Calculated properties

Task: estimate the r2SCAN on HSE06 geometries result for Y_Sn in rutile SnO2 (charge +1, spin 1, about C2v symmetry, nucleus: Sn with 6 O at 1.99 to 2.16 Å, 2.16 Å from the atom with the most spin, mean of 2 alike) (remark: the isotropic part lacks core polarization).
Answer: isotropic ¹¹⁹Sn hyperfine coupling constant A_iso 63.7 MHz and ¹¹⁹Sn dipolar hyperfine coupling T (A∥ = a_iso + 2T) 2.68 MHz